DFT results

We ran DFT-PBEsol on In$_{3}$Ga$_{4}$Sb$_{3}$As$_{4}$ (R3m, #160) (P = 6 GPa) and found that its calculated bandgap is 0.0 eV.